DFT results

Calculations on a shorted capacitor of wurtzite Al0.67Sc0.33N (0001) on Pt(111) and under Zr-ended ZrN(111) (8 cation planes thick, ordered alloy with zigzag chains of the rarer cation, fcc Pt and rock-salt ZrN strained to fit the film, abrupt single-domain model, polarized toward the top interface) with r2SCAN+rVV10 (remark: not checked against measurements) yield a normalized out-of-plane polarization P/P_bulk in the middle of the film of 92 %.
Calculations on a wurtzite-structured Al0.67Sc0.33N(0001) thin film with ruthenium (0001) top and bottom electrodes shorted together (8 cation planes thick, ordered alloy with zigzag chains of the rarer cation, hcp Ru strained to fit the film, abrupt single-domain model, with 1/3 N removed for each outermost cation at its top interface, polarized toward the top interface) with r2SCAN+rVV10 (remark: not checked against measurements) yield a normalized out-of-plane polarization P/P_bulk in the middle of the film of 98 %.
With r2SCAN+rVV10, we obtain for the short-circuited RuO2(100)/Pca2_1-Hf0.5Zr0.5O2(001)/RuO2(100) heterostructure with each electrode terminated by its O plane (8 cation planes thick, ordered alloy, rutile RuO2 strained to fit the film, abrupt single-domain model, polarization counted from cubic fluorite, with 1/2 O removed for each outermost cation at its top interface, polarized away from the top interface) (remark: not checked against measurements) a normalized out-of-plane polarization P/P_bulk in the middle of the film of 95 %.
With r2SCAN+rVV10, we obtain for a short-circuited CoSi2(001)/Hf0.5Zr0.5O2(001)/CoSi2(001) capacitor with a ferroelectric Pca2_1 film and Si-terminated electrodes (8 cation planes thick, ordered alloy, fluorite-type CoSi2 strained to fit the film, abrupt single-domain model, polarization counted from cubic fluorite, with 1/2 O added and 1/2 H added for each outermost cation at its top interface, polarized toward the top interface) (remark: not checked against measurements; the electrode is strained by up to 5.1%; an electrode reconstructed) a normalized out-of-plane polarization P/P_bulk in the middle of the film of 82 %.
With r2SCAN+rVV10, we obtain for (0001)-oriented wurtzite ZnO between shorted (110)-oriented molybdenum electrodes (thickness 8 cation planes, bcc Mo lattice-matched to the film, single-domain) (remark: not checked against measurements; an interface reacted; carriers spilled into the film in r2SCAN+rVV10, so barriers and fields reflect a pinned band edge, not the interface) a normalized out-of-plane polarization P/P_bulk in the middle of the film of 100 %.
Calculations on (0001)-oriented wurtzite Ga0.67Sc0.33N between shorted (111)-oriented copper electrodes (8-cation-layer monodomain film, zigzag-chain ordering of the minority cation, abrupt interfaces, face-centered cubic copper strained to match) with r2SCAN+rVV10 (remark: not checked against measurements) yield a normalized out-of-plane polarization P/P_bulk in the middle of the film of 100 %.